Computed values

Formula & Space group & System & Method & Strain-induced change in total energy [meV/atom] & Uniaxial stress (tension positive) [GPa] \\
\hline
Cs$_2$H$_5$KOZr & No. 107 & +1% uniaxial strain along [100], other dimensions held & MACE-MPA-0 (machine-learned potential) & 0.215 & 0.322 \\